{"compound": "reaction IrCl(CO)3(g) + 1/2 Zn(C2H5)2(g) → Ir(s) + 1/2 ZnCl2(g) + 1/2 C2H4(g) + 1/2 C2H6(g) + 3 CO(g)", "method": "CCSD(T) with measured sublimation enthalpies", "enthalpy change of the reaction at 298 K [eV]": 0.54}
{"compound": "gas-to-solid reaction forming one TiSi2(s) from TiI4(g) and 4 SiH2Cl2(g), with 2 SiCl2(g), 4 HCl(g) and 4 HI(g) as by-products", "method": "ωB97M-V with measured sublimation enthalpies and rev-vdW-DF2's formation energy of the solid", "remark": "this method missed its lab check", "enthalpy change of the reaction at 298 K [eV]": 7.16}